Formula; Case; Theory; Remark; Result
amorphous SiO2 with 4.1 OH/nm²; reaction OH* + FC6H4NH2 → C6H5FN* + H2O, 10 Pa gas pressure, 1.45 nm² cell; transition-state theory on HSE06-D3(BJ)//r²SCAN+rVV10; "r2SCAN+rVV10 missed its lab check on sticking probabilities; one patch of a glass that a learned potential made; the slab has a lower form"; "log10 of the net rate per site in s⁻¹, ignoring competing reactions (150 °C) -6.8; log10 of the net rate per site in s⁻¹, ignoring competing reactions (250 °C) -5.7; log10 of the net rate per site in s⁻¹, ignoring competing reactions (350 °C) -5.1; log10 of the net rate per site in s⁻¹, ignoring competing reactions (450 °C) -4.5"
Ru(0001), with a quarter layer of O in hcp hollows (2×2); reaction RuO4 → RuO3* + O*, 1.01 nm² cell, gas at 10 Pa; transition-state theory on r²SCAN+rVV10; "this method missed its lab check on sticking probabilities; a lower, reacted state exists; the product can fall back, so it assumes a further step that takes 1 s"; "log10 of the net rate per site in s⁻¹, ignoring competing reactions (150 °C) -0.8; log10 of the net rate per site in s⁻¹, ignoring competing reactions (250 °C) -0.6; log10 of the net rate per site in s⁻¹, ignoring competing reactions (350 °C) -0.5; log10 of the net rate per site in s⁻¹, ignoring competing reactions (450 °C) -0.4"
clean TiN (100) facet; "reaction ZnEt2 → C4H9Zn* + H* (by C-H scission, with the H going to the surface's N; ZnEt2 = diethylzinc), 10 Pa gas pressure, 1.16 nm² cell"; transition-state theory on rev-vdW-DF2//r²SCAN+rVV10; "this method missed its lab check on sticking probabilities; the product can fall back, so it assumes a further step that takes 1 s; the product is barely a minimum; with estimated vibrations"; "log10 of the net rate per site in s⁻¹, ignoring competing reactions (150 °C) -18.0; log10 of the net rate per site in s⁻¹, ignoring competing reactions (250 °C) -17.2; log10 of the net rate per site in s⁻¹, ignoring competing reactions (350 °C) -16.6; log10 of the net rate per site in s⁻¹, ignoring competing reactions (450 °C) -16.1"
pristine W(110); "reaction SiH3(NiPr2) → SiH2(NiPr2)* + H* (SiH3(NiPr2) = (diisopropylamino)silane) at a full inhibitor layer of (dimethylamino)trimethylsilane (bound by SiMe3(NMe2) → SiC5H14N* + ½ H2; 2.0 per nm²), 10 Pa gas pressure, 1.48 nm² cell"; transition-state theory on r²SCAN+rVV10; "not checked against measurements; an unconfirmed saddle; other bonds change too; the inhibitors move aside, over an unknown barrier; with estimated vibrations"; "log10 of the net rate per site in s⁻¹, ignoring competing reactions (150 °C) 4.3; log10 of the net rate per site in s⁻¹, ignoring competing reactions (250 °C) 4.3; log10 of the net rate per site in s⁻¹, ignoring competing reactions (350 °C) 4.3"
bare a-HfO2; "reaction [C2H6N]* + MoCl5 → Cl* + [C2H6N]MoCl4* at a full inhibitor layer of (dimethylamino)trimethylsilane (bound by SiMe3(NMe2) → SiC3H9* + C2H6N*; 0.8 per nm²), 10 Pa gas pressure, 1.19 nm² cell"; transition-state theory on r²SCAN+rVV10; "not checked against measurements; from a constrained structure, not a true saddle; one patch of a glass that a learned potential made; the true top may be higher; with estimated vibrations"; "log10 of the net rate per site in s⁻¹, ignoring competing reactions (250 °C) -5.6; log10 of the net rate per site in s⁻¹, ignoring competing reactions (400 °C) -1.4; log10 of the net rate per site in s⁻¹, ignoring competing reactions (550 °C) 0.8"
amorphous Al2O3 with 7.2 OH/nm²; reaction Si3H8 → SiH(SiH3)2* + H*, 10 Pa gas pressure, 1.11 nm² cell; transition-state theory on optB88-vdW//r²SCAN+rVV10; "r2SCAN+rVV10 missed its lab check on sticking probabilities; a higher saddle may lie on the way; a product has no bond to the surface, and might desorb; includes a surface proton's move; one patch of a glass that a learned potential made; the product can fall back, so it assumes a further step that takes 1 s; the slab has a lower form; with estimated vibrations"; "log10 of the net rate per site in s⁻¹, ignoring competing reactions (150 °C) -11.1; log10 of the net rate per site in s⁻¹, ignoring competing reactions (250 °C) -11.8; log10 of the net rate per site in s⁻¹, ignoring competing reactions (350 °C) -12.3; log10 of the net rate per site in s⁻¹, ignoring competing reactions (450 °C) -12.6"
amorphous Si3N4 with 4.3 NH2 and 4.3 NH per nm²; "reaction Mo(CO)6 → MoC6O6(NH2)* (in which the surface's Si-N bond parts, with what it took from the surface in brackets) at a full inhibitor layer of butylamine (bound by BuNH2 → C4H11N*; 1.7 per nm²), less one molecule per cell,, 1.16 nm² cell, gas at 10 Pa"; transition-state theory on rev-vdW-DF2//r²SCAN+rVV10; "not checked against measurements; its edge-sharing tetrahedra may be unusually reactive; one patch of a glass that a learned potential made; the slab has a lower form; with estimated vibrations"; "log10 of the net rate per site in s⁻¹, ignoring competing reactions (150 °C) -10.3; log10 of the net rate per site in s⁻¹, ignoring competing reactions (250 °C) -8.7; log10 of the net rate per site in s⁻¹, ignoring competing reactions (350 °C) -8.2"